- Co1 Mo1 Ni2 (Cmcm, no. 63): r2SCAN+rVV10 volume 11.3 Å3/atom
- Nb1 Ru2 V1 (P4/mmm, no. 123), (110)-oriented surface, d_slab = 8.2 Å: r2SCAN+rVV10 density of states within about 0.2 eV of the Fermi energy 0.988 states/eV per atom
- Ca1 Cu2 Si1 (R-3m, no. 166): GGA-PBEsol bulk elastic modulus 73 GPa
- Mo1 O6 Ti1 V1 (P42nm, no. 102), (100)-oriented surface, d_slab = 7.0 Å: HISS (remark: doubtful: this k-mesh is coarse for a metal) CBM depth below vacuum 5.28 eV
- Fe3 Sn1 (Pm-3m, no. 221), (111)-oriented surface, d_slab = 4.3 Å: GGA-PBEsol average nearest-neighbor distance ⟨dNN⟩ 2.453 Å, geometric slab thickness excluding atomic radii 3.022 Å, closest atom–atom distance 2.362 Å
- Al10 Cu1 Pt1 W4 (Fmmm, no. 69), Sn_Al defect (next to 6 Al, 1 Cu, 1 Pt and 4 W), 1 of 20 replaced: r²SCAN lattice parameter along the a axis 7.623 Å, cell length b 7.635 Å, lattice parameter c 16.56 Å, average bond length at the dopant site (12 nearest neighbors) 2.858 Å, relative change in mean atomic volume 1.762 %
- Zr4CuAs (P4/mcc), Au substituting for Cu, 1 in 4: r²SCAN density of states within about 0.4 eV of the Fermi energy 0.805 states/eV per atom
- SrMg2Cu2Sn2 (R-3m): r²SCAN density of states within about 0.4 eV of the Fermi energy 0.208 states/eV per atom